First-principles data

crystal	symmetry	system	method	remark	result
orthorhombic tridymite (SiO2)	C2221	under uniaxial strain of +0.75% in the [100] direction	non-SCC DFTB (tight binding)	-	energy relative to the unstrained cell 0.109 meV/atom; uniaxial stress, positive in tension 0.338 GPa
rhombohedral Bi2Se3	R-3m	-2% (0001) biaxial strain	optB88-vdW	-	energy relative to the unstrained cell 6.242 meV/atom; mean in-plane stress, positive in tension -1.681 GPa
MnP-type NiSi	-	+2% (001) biaxial strain	GFN1-xTB (tight binding)	doubtful: it relaxed to a cell whose proportions differ from the given one's by over 8%	energy relative to the unstrained cell 3.323 meV/atom; mean in-plane stress, positive in tension 2.267 GPa
InCu3O2	R-3m	+1.6% biaxial strain in the (0001) plane, other dimensions held	PET-OMAD-S (machine-learned potential)	-	energy relative to the unstrained cell 2.393 meV/atom; mean in-plane stress, positive in tension 1.558 GPa
InGa5N6	P3m1	+3% (0001) biaxial strain	GFN1-xTB (tight binding)	-	energy relative to the unstrained cell 13.92 meV/atom; mean in-plane stress, positive in tension 5.207 GPa
Ga2AlPAs2	Imm2	under uniaxial strain of -1.2% in the [001] direction	LDA	-	energy relative to the unstrained cell 0.798 meV/atom; uniaxial stress, positive in tension -0.970 GPa
Sr7CaTi8O24	Pm-3m	-1% (111) biaxial strain	rigid-ion Morse (force field)	-	energy relative to the unstrained cell 2.904 meV/atom; mean in-plane stress, positive in tension -3.951 GPa
Ta3NbN4O4	Cm	-3% (100) biaxial strain	SevenNet-l3i5 (machine-learned potential)	-	energy relative to the unstrained cell 22.46 meV/atom; mean in-plane stress, positive in tension -8.613 GPa